{"compound": "V3Cr2", "space_group": "I4/mmm", "method": "r²SCAN", "site magnetic moment (max.) [μ_B]": 1.31, "magnetisation μ_0M [T]": 0.17, "spin polarization ratio at the Fermi energy (absolute value) [%]": 46}
{"compound": "Zn₂FeAlTi₂(PO₄)₆", "space_group": "R3, rhombohedral", "method": "r2SCAN+U", "remark": "the magnetic order is undecided", "site magnetic moment (max.) [μ_B]": 4.02, "magnetisation μ_0M [T]": 0.14, "energy gain of the FM state over the most stable alternative spin configuration [meV per magnetic atom]": 0.0}
{"compound": "KV₅Se₈", "space_group": "Cm, monoclinic", "method": "r2SCAN+rVV10", "remark": "the magnetic order is undecided", "site magnetic moment (max.) [μ_B]": 1.82, "magnetisation μ_0M [T]": 0.08, "energy gain of the FM state over the most stable alternative spin configuration [meV per magnetic atom]": -2}
{"compound": "Bi₈NiGe₇Se₂₀", "space_group": "P3m1, trigonal", "method": "r2SCAN+rVV10", "remark": "the magnetic order is undecided", "site magnetic moment (max.) [μ_B]": 1.39, "magnetisation μ_0M [T]": 0.03, "energy gain of the FM state over the most stable alternative spin configuration [meV per magnetic atom]": -1}
{"compound": "cubic double perovskite Ba₂YIrO₆", "method": "r²SCAN", "site magnetic moment (max.) [μ_B]": 0.85, "magnetisation μ_0M [T]": 0.16, "spin polarization ratio at the Fermi energy (absolute value) [%]": 100, "energy gain of the FM state over the most stable alternative spin configuration [meV per magnetic atom]": 45}
{"compound": "Ca₁₆Cr₁₅MoO₄₈", "space_group": "P1̄, triclinic", "method": "r2SCAN+U", "remark": "the magnetic order is undecided", "site magnetic moment (max.) [μ_B]": 2.15, "magnetisation μ_0M [T]": 0.05, "energy gain of the FM state over the most stable alternative spin configuration [meV per magnetic atom]": -10}
{"compound": "CoPt₇", "space_group": "Fm3̄m, cubic", "method": "r²SCAN", "site magnetic moment (max.) [μ_B]": 2.37, "magnetisation μ_0M [T]": 0.44, "spin polarization ratio at the Fermi energy (absolute value) [%]": 14, "energy gain of the FM state over the most stable alternative spin configuration [meV per magnetic atom]": 38}
{"compound": "Ac₅Rh₂O₁₂", "space_group": "C2/m, monoclinic", "method": "r²SCAN", "remark": "the magnetic order is undecided", "site magnetic moment (max.) [μ_B]": 0.70, "magnetisation μ_0M [T]": 0.11, "spin polarization ratio at the Fermi energy (absolute value) [%]": 100, "energy gain of the FM state over the most stable alternative spin configuration [meV per magnetic atom]": -4}